Calculated properties

RbGeFBr₂ in P2₁/m, neutral vacant F site, 40-site supercell; DFT-PBEsol; total spin magnetic moment of the cell 1 μ_B; max. atomic spin moment m_s 0.394 μ_B
Ag2CdSnS4 in I-42m, Bi substituting for S, 1 in 16; RS-DDH (remark: doubtful); total spin magnetic moment of the cell 0.000 μ_B; max. atomic spin moment m_s 0.000 μ_B
Cd3PI3 in Pm, Ga substituting for Cd (site 2 of 3), 1 in 12; DFT-PBEsol; total spin magnetic moment of the cell 0.926 μ_B; max. atomic spin moment m_s 0.211 μ_B
MnHgC₄N₄S₄ in I4̄, As substitutional on S, 1/8 substitution; AM05; total spin magnetic moment of the cell 11 μ_B; max. atomic spin moment m_s 3.779 μ_B
half-Heusler TiPtGe in F-43m, Mo substituting for Ge, 25% Mo; PBEsol+SOC (remark: doubtful: the moment doesn't fit the electron count, so bands are partly filled on this k-mesh); total spin magnetic moment of the cell 0.630 μ_B; max. atomic spin moment m_s 0.406 μ_B; highest atom-resolved orbital moment m_L in absolute value 0.009 μ_B
Mg₂Zn₂S₃Se in R3m, Ga substitutional on Zn (next to 4 S), 1/8 substitution; EV93 (remark: doubtful: the moment doesn't fit the electron count, so bands are partly filled on this k-mesh); total spin magnetic moment of the cell 0.555 μ_B; max. atomic spin moment m_s 0.186 μ_B
CoTeMoO₆, neutral vacant Co site in a sheet, 36-site supercell; r2SCAN+rVV10 (remark: not the ground state); total spin magnetic moment of the cell 11 μ_B; max. atomic spin moment m_s 2.950 μ_B
In₇GaSe₅S₃ in P3m1, Cl substitutional on S (site 3 of 3), 1/12 substitution; r2SCAN+D3(BJ)-ATM (remark: doubtful: the moment doesn't fit the electron count, so bands are partly filled on this k-mesh); total spin magnetic moment of the cell 0.556 μ_B; max. atomic spin moment m_s 0.061 μ_B
WMoS₂Se₂, N substitutional on S (next to 2 Mo and 1 W) in a sheet, 1/12 substitution; DFT-r2SCAN; total spin magnetic moment of the cell 1 μ_B; max. atomic spin moment m_s 0.237 μ_B
Cs₄Cl₃Br in Pm3̄m, neutral vacant Cs site (next to 2 Br and 4 Cl), 32-site supercell; DFT-r2SCAN (remark: doubtful); total spin magnetic moment of the cell 1 μ_B
AgAl3As2Se2 in P-4m2, P substituting for Se, 1 in 8; r2SCAN+D4 (remark: doubtful); total spin magnetic moment of the cell 0.328 μ_B; max. atomic spin moment m_s 0.047 μ_B
Y2HfO5 in C2/c, neutral Hf vacancy, 32-atom cell; mTASK (remark: doubtful: the cell, or its vacuum, may be too small for this result); total spin magnetic moment of the cell 2 μ_B; max. atomic spin moment m_s 0.729 μ_B
Ba2BiTaO6 in C2/m, V substituting for Bi, 1 in 4; DFT-r2SCAN; total spin magnetic moment of the cell 2 μ_B; max. atomic spin moment m_s 1.622 μ_B
high-pressure clinoenstatite (MgSiO₃), Sb substitutional on Si, 25% Sb-doped; MS2; total spin magnetic moment of the cell 1 μ_B; max. atomic spin moment m_s 0.208 μ_B
NaSrLaF₆ in P3, O substitutional on F (next to 8 F, 1 La, 1 Na and 2 Sr), 8.33% O-doped; BEEF-vdW; total spin magnetic moment of the cell 1 μ_B; max. atomic spin moment m_s 0.723 μ_B
SrCaCr₂O₈ in I4̄m2, neutral F interstitial, 36-site supercell; optPBE-vdW; total spin magnetic moment of the cell 1.002 μ_B; max. atomic spin moment m_s 0.467 μ_B
high-temperature Ru₂Ge₃, Mo substitutional on Ge (5-fold site), 8.33% Mo-doped; DFT-r2SCAN; total spin magnetic moment of the cell 2 μ_B; max. atomic spin moment m_s 1.079 μ_B
Ba₃SrTa₂O₉ in P3̄m1, Zn substitutional on Ta, 1/4 substitution; DFT-PBEsol; total spin magnetic moment of the cell 2.999 μ_B; max. atomic spin moment m_s 0.560 μ_B
AgNi2AsO6 in R3, Zn substituting for Ag, 1 in 4; AM05; total spin magnetic moment of the cell 6.998 μ_B; max. atomic spin moment m_s 1.352 μ_B
ilmenite NiTiO₃ in R3̄, Ge substitutional on Ni, 1/8 substitution; DFT-r2SCAN (remark: not the ground state); total spin magnetic moment of the cell 12 μ_B; max. atomic spin moment m_s 1.593 μ_B
Ca₂Al₂Se₅ in P3̄m1, P substitutional on Se (6-fold site), 1/20 substitution; r2SCAN+D4 (remark: doubtful: the moment doesn't fit the electron count, so bands are partly filled on this k-mesh); total spin magnetic moment of the cell 0.778 μ_B; max. atomic spin moment m_s 0.227 μ_B
Ca₂MgS₃ in P3̄m1, P substitutional on S (next to 6 Ca), 1/12 substitution; PBEsol+SOC (remark: doubtful: the moment doesn't fit the electron count, so bands are partly filled on this k-mesh); total spin magnetic moment of the cell 0.881 μ_B; max. atomic spin moment m_s 0.249 μ_B; highest atom-resolved orbital moment m_L in absolute value 0.001 μ_B
stishovite (SiO2) in P42/mnm, P substituting for Si, 1 in 8; DFT-r2SCAN; total spin magnetic moment of the cell 0.969 μ_B; max. atomic spin moment m_s 0.330 μ_B
Sn₆SiO₈ in I4̄m2, Bi substitutional on Sn, 1/12 substitution; DFT-PBEsol (remark: doubtful: the moment doesn't fit the electron count, so bands are partly filled on this k-mesh); total spin magnetic moment of the cell 0.556 μ_B; max. atomic spin moment m_s 0.054 μ_B